crystal; space group; system; functional; remark; result
AlC3Mg2Nb6; Cm, #8; -; WC; doubtful: it includes the strain energy of another functional's geometry; formation energy from the elements -0.43 eV per atom
Co3Ir3Ru; P6_3/m, #176; Cu dopant on a Ru site (Cu_Ru), site fraction 1/4; DFT (PBEsol); doubtful; M_tot per cell 15.29 Bohr magnetons
rhombohedral BiFeO3; R3c, #161; Hf dopant on a Bi site (Hf_Bi), site fraction 1/6; r2SCAN meta-GGA; -; "length of lattice vector a 5.531 Å; c-axis lattice parameter 13.92 Å; average of the 6 shortest interatomic distances from the doping site 2.120 Å; change in average atomic volume -1.300 %"
Cd3SeTe4Zn2; I-4m2, #119; -; MACE-MPA-0 (machine-learned potential); without LO-TO splitting; top zone-centre optical mode 187 cm-1
CaPt2Y; Fm-3m, #225; Au dopant on a Pt site (Au_Pt), site fraction 1/16; r²SCAN+SOC; -; DOS near EF (about ±0.4 eV) 0.435 states/eV per atom
Co2GeIrNi3Si5; Pmm2, #25; -; SCAN+rVV10; -; "DOS near EF (about ±0.4 eV) 0.313 states/eV per atom; degree of spin polarisation around EF -18.76 %; highest spin magnetic moment among all atomic sites 0.704 Bohr magnetons"
N6Nb5Zr; R32, #155; -; mBEEF; -; DOS near EF (about ±0.4 eV) 0.287 states/eV per atom
AlFe4Si2V (11-20) surface; R-3m, #166; 3.9 Å thick film; WC; doubtful; vacuum work function 4.50 eV
YSc2Pd3; P4/mmm; -; r²SCAN+D3(BJ); -; V/N 18.7 Å3/atom
FeNiTe; P-3m1; sheet, 2 layers; DFT-LDA; -; "DOS near EF (about ±0.2 eV) 0.715 states/eV per atom; degree of spin polarisation around EF -16.84 %; highest spin magnetic moment among all atomic sites 2.169 Bohr magnetons; MCA energy (positive for easy-axis anisotropy) -0.018 meV per atom; magnetocrystalline anisotropy energy per unit film area (positive for an easy axis) -0.268 mJ/m²; local orbital moment on the most magnetic species 0.050 Bohr magnetons"
Cl2IK (11-20) surface; P6_3/mmc, #194; 10.0 Å thick film; HSE06 hybrid DFT; -; VBM depth below vacuum 6.71 eV
Sc3Rh4Zn; R-3m; (10-10) surface, 6.4 Å film; DFT (PBEsol); -; DOS near EF (about ±0.2 eV) 0.472 states/eV per atom